First-principles data

reaction Hf(N(CH3)2)4(NH2)* → Hf(N(CH3)2)3(NH2)* + N(CH3)2* on Hf/N-terminated HfN(100) by optB88-vdW//rev-vdW-DF2 (remark: this method puts whole depositions too far uphill) → energy of reaction with all species adsorbed separately -0.41 eV
the reaction Ta(CH3OH)(CH3O)2N* → Ta(CH3O)2N* + CH3OH* on N-terminated ε-TaN(10-11) by optB88-vdW//rev-vdW-DF2 (remark: this method puts whole depositions too far uphill) → energy of reaction with all species adsorbed separately -0.64 eV
amorphous Si3N4 with F and NH surface densities of 4.3 and 4.3 nm⁻², respectively, etch step (*N)2(*NH)SiF + HF(g) + NH3(g) → (*N)(*NH)SiF2 + *NH + NH3(g) (HF breaking the Si-N back bond (to *N), with NH3 as the proton's relay), at the Si atom initially bonded to one F (1.59 Å) and three N (1.69, 1.80, 1.84 Å), 1.84 Å bond cleaved, 1.16 nm² surface cell by rev-vdW-DF2//r2SCAN+rVV10 (remark: not checked against measurements; its edge-sharing tetrahedra may be unusually reactive; one patch of a glass that a learned potential made; one site of one small amorphous model; the surface is metastable, as it has a lower form) → energy of the separated products relative to the separated reactants -1.93 eV, energy of reaction from infinitely separated reactants to surface-bound products prior to desorption -2.40 eV, energy required to desorb the volatile reaction product 0.47 eV
Al(CH3CH(CH2)CH3)2Cl(a) → Al(CH3CH(CH2)CH3)2(a) + Cl(a) on Al/Cu-terminated η2-CuAl(001) in the b < c < a setting by rev-vdW-DF2 (remark: this method puts whole depositions too far uphill) → energy of reaction with all species adsorbed separately 0.21 eV
reaction Si(CH3)3(OCH(CH2N(CH3)2)(CH3))* → Si(CH3)2(OCH(CH2N(CH3)2)(CH3))* + CH3* on Cu(111) by optB88-vdW//rev-vdW-DF2 (remark: not checked against measurements) → energy of reaction with all species adsorbed separately 0.54 eV
Zn(C2H5)(acac)(ads) → Zn(C2H5)(ads) + acac(ads) on Co(0001), acac: acetylacetonate by RPBE//rev-vdW-DF2 (remark: this method puts whole depositions too far uphill; a bond is so stretched that an adsorbate may be little more than its pieces) → energy of reaction with all species adsorbed separately -0.65 eV
elementary step IrO(acac)* → O* + Ir(acac)* over Ir(100), acac: acetylacetonate by r2SCAN+rVV10//rev-vdW-DF2 (remark: this method puts whole depositions too far uphill) → energy of reaction with all species adsorbed separately -0.27 eV
reaction Zr(CH3)2(Cp)* → Zr(CH3)2* + (Cp)* on Al-terminated D023-ZrAl3(110) by r2SCAN+rVV10//rev-vdW-DF2 (remark: this method puts whole depositions too far uphill) → energy of reaction with all species adsorbed separately 0.69 eV
TeO2 glass, reaction Te-O + H2O → Te-OH + H-O of one molecule with one Te-O bond, for one 1.88 Å Te–O bond selected for low product energy, attacked Te coordinated by 3 O, leaving O by 2 Te, Te–O–Te angle 129° by rev-vdW-DF2 on r2SCAN+rVV10 geometries (remark: the same calculation in r2SCAN+rVV10 missed its lab check on reaction energies; a learned potential made the glass; the molecule splits at another bond first; the attacked bond doesn't fully break) → overall reaction energy from the free gas molecule and guest-free glass to the product (negative if downhill) -0.47 eV
Si0.5Ge0.5(100)-(2×1), with one F on each dimer atom, etch step (*GeF)(*Si)2SiF + F2(g) → (*Si)2SiF2 + *GeF2 (F2 breaking the Si-Ge dimer bond), at the Si that starts bonded to F at 1.59, Si at 2.35, Si at 2.35 and Ge at 2.47 Å, whose 2.47 Å bond breaks, 1.22 nm² cell by RPBE//r2SCAN+rVV10 (remark: not checked against measurements; one random arrangement of the alloy) → reaction energy from separated reactants to product -6.58 eV
the reaction CH3OH* → CH3* + OH* on Mo(110) precovered with 3.6 PF3 per nm², 1.12 nm² cell by RPBE//rev-vdW-DF2 (remark: not checked against measurements) → energy of reaction with all species adsorbed separately -1.82 eV
CHOH(ads) → HCO(ads) + H(ads) on Si-terminated Mo5Si3(110) by RPBE//rev-vdW-DF2 (remark: not checked against measurements) → energy of reaction with all species adsorbed separately -0.66 eV
SiOCN (amorphous, 11 at% H, model formula Si40O40N18C10H14), reaction Si-N + CH3OH → Si-OCH3 + H-N of one molecule with one Si-N bond, mean from a sample of 3 typical bonds by PBE0-D3(BJ) on r2SCAN+rVV10 geometries (remark: the same calculation in r2SCAN+rVV10 missed its lab check on reaction energies; the glass is a bond-switching model; at some sites the attacked bond doesn't fully break) → overall reaction energy from the free gas molecule and guest-free glass to the product (negative if downhill) 1.20 eV
the reaction Si2H6* → 2 SiH3* on Co/Si-terminated CoSi(100) precovered with 1.9 (Cp) per nm², 1.56 nm² cell by rev-vdW-DF2 (remark: not checked against measurements; it may split as it lands) → energy of reaction with all species adsorbed separately -0.36 eV
decomposition of adsorbed cyclo[CH(SiI2)CHCHCHCH] into the adsorbates cyclo[CH(SiI)CHCHCHCH] and I on ScSi(010) terminated by Sc and Si (unit cell with c < a < b) by rev-vdW-DF2 (remark: not checked against measurements) → energy of reaction with all species adsorbed separately -0.60 eV
HCOOH(ads) → HCO(ads) + OH(ads) on Cl-covered Rh(211), initial Cl coverage 5.6 atoms nm⁻², simulation cell of 1.07 nm² in the surface plane by optB88-vdW//rev-vdW-DF2 (remark: not checked against measurements) → energy of reaction with all species adsorbed separately 0.32 eV
the reaction SiCl4* → SiCl3* + Cl* on Si-terminated tetragonal WSi2(112) precovered with 4.8 Cl per nm², 1.24 nm² cell by r2SCAN+rVV10//rev-vdW-DF2 (remark: not checked against measurements; the surface itself rearranges; the layer rearranges into a higher form than its reference, and a lower one may exist) → energy of reaction with all species adsorbed separately -0.18 eV
ZnF2 (110), ligand transfer F* + AlCl(CH3)2 → CH3* + AlFCl(CH3), which hands CH3 to a top Zn atom (originally bonded to 5 F; already with 1 CH3 in place of as many F), lateral cell area of 1.65 nm² by r2SCAN+rVV10 (remark: not checked against measurements; other bonds change too; the ligand ends on another atom) → net reaction energy including product desorption, relative to the separated reactants 0.00 eV, energy of the desorbed gaseous product relative to its adsorbed state 1.31 eV
the reaction SiF2CH3* → CH3* + SiF2* on Ni/Si-terminated NiSi(010) (axes b < a < c) by r2SCAN+rVV10//rev-vdW-DF2 (remark: not checked against measurements) → energy of reaction with all species adsorbed separately -0.52 eV
reaction Ti(CH3CH(CH3)O)4* → Ti(CH3CH(CH3)O)3* + CH3CH(CH3)O* on Si-terminated C54-TiSi2(111) by r2SCAN+rVV10//rev-vdW-DF2 (remark: this method puts whole depositions too far uphill) → energy of reaction with all species adsorbed separately -0.01 eV
hydroxylated α-Al2O3(1-102), with 4.1 terminal OH and 4.1 bridging OH per nm², etch step *Al + *OH + HCl(g) + H2O(g) → *Al-Cl + H2O(g) + H2O(g) (HCl turning OH into H2O, with H2O as the proton's relay), 1.22 nm² cell by HSE06-D3(BJ)//r2SCAN+rVV10 (remark: not checked against measurements; the path is probably at a poor site) → energy of the separated products relative to the separated reactants -0.12 eV, energy of reaction from infinitely separated reactants to surface-bound products prior to desorption -2.27 eV
elementary step HCHO* → HCO* + H* on CH3-covered Ru(0001) with 5.9 preadsorbed CH3 per nm², simulation cell of 1.02 nm² in the surface plane by optB88-vdW//rev-vdW-DF2 (remark: not checked against measurements; an adsorbed state may be short-lived) → energy of reaction with all species adsorbed separately -0.57 eV
SnO2 glass, reaction Sn-O + H2 → Sn-H + H-O of one molecule with one Sn-O bond, lowest value found among bonds of this type by PBE0-D3(BJ) on r2SCAN+rVV10 geometries (remark: the same calculation in r2SCAN+rVV10 missed its lab check on reaction energies; a learned potential made the glass; the search is unsure in glasses with a metal; reducing the cations instead may be far more favourable; the attacked bond doesn't fully break) → overall reaction energy from the free gas molecule and guest-free glass to the product (negative if downhill) -0.85 eV
Si2N2O glass, reaction Si-O + H2S → Si-SH + H-O of one molecule with one Si-O bond, lowest value found among bonds of this type by rev-vdW-DF2 on r2SCAN+rVV10 geometries (remark: the same calculation in r2SCAN+rVV10 missed its lab check on reaction energies; a learned potential made the glass; the attacked bond doesn't fully break) → overall reaction energy from the free gas molecule and guest-free glass to the product (negative if downhill) 0.01 eV
wurtzite ZnO(10-10) with a hydroxylated surface: terminal OH 3.0 nm⁻², bridging OH 3.0 nm⁻², H2O 3.0 nm⁻², reaction O-H* + InMe3 → O-InMe2* + CH4 (first ligand exchange), 1.34 nm² slab cell by HSE06-D3(BJ)//r2SCAN+rVV10 (remark: not checked against measurements) → overall reaction energy, from separated reactants to separated products -2.06 eV, E_rxn with the gaseous product still adsorbed, relative to the separated reactants -2.29 eV, energy needed to release the adsorbed product into the gas phase 0.23 eV
reaction Cu(acac)2* + H* → Cu(acac)* + Hacac* on Al-terminated θ-CuAl2(001), Hacac: acetylacetone (enol), acac: acetylacetonate by optB88-vdW//rev-vdW-DF2 (remark: this method puts whole depositions too far uphill; the surface itself rearranges) → energy of reaction with all species adsorbed separately -0.62 eV
surface reaction Al(CH3)2Cl* + NiCl2* ⟶ Al(CH3)2Cl2* + NiCl* on the Al/Ni-terminated NiAl(110) slab by optB88-vdW//rev-vdW-DF2 (remark: this method puts whole depositions too far uphill) → energy of reaction with all species adsorbed separately 0.10 eV
reaction NiH(tmeda)Cl* + H* → Ni(tmeda)Cl* + H2* on Al-terminated Ni2Al3(10-11), tmeda: tetramethylethylenediamine by r2SCAN+rVV10//rev-vdW-DF2 (remark: this method puts whole depositions too far uphill) → energy of reaction with all species adsorbed separately 0.98 eV
the reaction chd* → cyclo[CH2CHCHCHCHCH]* + H* on Pt(111), chd: 1,3-cyclohexadiene by optB88-vdW//rev-vdW-DF2 (remark: not checked against measurements) → energy of reaction with all species adsorbed separately -0.24 eV
surface reaction TiI2_ads → TiI_ads + I_ads on Ti5Si3(0001), Si/Ti termination by optB88-vdW//rev-vdW-DF2 (remark: this method puts whole depositions too far uphill; the program warned about an electronic state) → energy of reaction with all species adsorbed separately -0.50 eV
otherwise clean Ge(001)-2×1, reaction SiH2Cl* → SiHCl* + H* (decomposition of an adsorbed fragment; the group's H moves to a surface Ge atom that is three or more bonds from its site, and its Si atom bonds to a surface Ge atom that is two bonds from its site) at the two atoms of one dimer (Ge-SiH2Cl and Ge-Cl), 2.56 nm² cell by RPBE//r2SCAN+rVV10 (remark: not checked against measurements; the reference surface relaxed to a lower form) → ΔE_r (product at best site found) -0.07 eV
surface reaction H2O_ads → OH_ads + H_ads on RuAl(110), Al/Ru termination by r2SCAN+rVV10//rev-vdW-DF2 (remark: not checked against measurements; the slab's lower magnetic state isn't used) → energy of reaction with all species adsorbed separately -1.00 eV